Simulation summary

Crystal & Space group & System & Theory & Enthalpy of formation [eV/atom] \\
\hline
V11Mn8Al5 & P4/nmm & - & r²SCAN & -0.29 \\
Ga(CO3)F & P2/c & - & r²SCAN+rVV10 & -1.95 \\
HfO(CO$_3$) & P-62m & - & r²SCAN+rVV10 & -2.49 \\
MgSi$_5$ (magnesium silicide) & P4/nmm & - & r²SCAN & 0.31 \\
LaCo$_2$AlO$_5$ (lanthanum cobalt aluminum oxide) & P3c1 & - & r²SCAN+U & -2.45 \\
Hf$_2$TiN$_2$ (hafnium titanium nitride) & C2/m & - & r²SCAN & -1.61 \\
Ta$_3$CoB$_4$ (tantalum cobalt boride) & Pmmn & - & r²SCAN & -0.71 \\
Mn$_4$Fe$_2$GaGe (manganese iron gallium germanide) & Amm2 & - & r²SCAN & -0.10 \\
NbCr4Al8 & I4/mmm & - & r²SCAN & -0.15 \\
NiGaMoO4 & Imma & - & r²SCAN+U & -1.84 \\
Co$_2$MnSiO$_6$ & P-1 & - & r²SCAN+U & -1.98 \\
Pt2ScInTe5 & C2/m & no spin & r²SCAN+rVV10 & -0.65 \\
Cd$_4$AsSe$_2$I & I-42m & - & r²SCAN+rVV10 & -0.52 \\
BaTaNS$_2$ & P4mm & - & r²SCAN+rVV10 & -1.56 \\
CsCuTe3Se & P212121 & - & r²SCAN+rVV10 & -0.45 \\
Hf6AlP2 & P-62m & - & r²SCAN+rVV10 & -0.83 \\
BiAuSc$_2$O$_6$ (bismuth gold scandium oxide) & Cmmm & - & r²SCAN+rVV10 & -2.36 \\
V2WO7 & P21/c & - & r²SCAN+U+rVV10 & -2.32 \\
TiNb2O4 & Pm & - & r²SCAN+U & -2.67 \\
AlGeBi & Cc & - & r²SCAN & 0.06 \\
AuRuO$_2$ (gold ruthenium oxide) & Imm2 & - & r²SCAN & -0.68 \\
AgVNO$_5$ & P-1 & - & r²SCAN+U+rVV10 & -1.17 \\
LiPtSn intermetallic & P6$_3$/mmc & - & r²SCAN & -0.67 \\
Ga$_2$TaTe$_5$ (gallium tantalum telluride) & P-1 & - & r²SCAN+rVV10 & -0.34 \\